Calculated properties

ωB97M-V//ωB97X-D3(BJ) gives the gas-phase reaction e + WO2(OH) → OH⁺ + WO2 + 2e (remark: not checked against measurements; spin-contaminated) a thermochemical threshold energy at 0 K of 18.30 eV.
PBE0-D3(BJ)//ωB97X-D3(BJ) predicts that the gas-phase dissociative electron attachment e⁻ + RhCp(CO)(PF3) → RhCp(CO) + PF3⁻ (remark: not checked against measurements; a ground state's spin is unsure) has a thermochemical threshold energy at 0 K of 2.66 eV.